DFT results

calcium chromium fluoride CaCrF5 [P2_1/c]
functional: HSE
largest sphere-integrated Cr moment magnitude: 2.38 μ_B